When an ultrathin sheet of Pt$_3$SeS$_5$ is calculated with rev-vdW-DF2 (remark: doubtful), the valence band maximum below the vacuum level is 6.24 eV.
We ran DFT-PBEsol on a (11-20) film of Sr2BiI (about 10 Å thick (on the ordered crystal's own axes), with As for the outermost Bi) and found that its valence band maximum below the vacuum level is 3.46 eV.
When the (101) surface of Rb2PdBr4Cl2 [I4/mmm] (17.6 Å film) is calculated with DFT-PBEsol, the valence band maximum below the vacuum level is 6.00 eV.
When CdZn$_2$O$_3$(010) surface [Cc, no. 9] (10.1 Å slab) is calculated with BEEF-vdW, the valence band maximum below the vacuum level is 5.78 eV.
When the (010) surface of HgZnS2 [Cm] (5.9 Å film) is calculated with DFT-HSE06, the valence band maximum below the vacuum level is 6.38 eV.
When In$_2$Ga$_2$P$_3$As(010) surface [Cm, no. 8] (4.0 Å slab) is calculated with DFT-PBEsol, the valence band maximum below the vacuum level is 5.63 eV.
We ran rev-vdW-DF2 on a (100) surface slab of hafnium oxide (HfO$_2$) (roughly 7 angstroms thick) and found that its valence band maximum below the vacuum level is 6.17 eV.
We ran HSE12 on a (010) surface slab of Ca$_2$PbSnO$_6$ (ca. 12 Å thick, in the ordered crystal's own setting) and found that its valence band maximum below the vacuum level is 7.52 eV.
We ran DFT-HSE06 on CdHgS$_2$(010) surface [Pmc2$_1$, no. 26] (14.3 Å slab) and found that its valence band maximum below the vacuum level is 6.39 eV.
We ran HISS on a (10-10) slab of strontium zinc oxide (SrZnO$_2$) [P3$_1$21, no. 152] (6.5 Å slab) and found that its valence band maximum below the vacuum level is 5.69 eV.
We ran DFT-HSE06 on an ultrathin sheet of Bi$_2$Se$_2$Te (remark: doubtful) and found that its valence band maximum below the vacuum level is 5.84 eV.
When InGa$_2$P$_2$Sb(010) surface [Cm, no. 8] (8.2 Å slab) is calculated with DFT-HSE06, the valence band maximum below the vacuum level is 5.49 eV.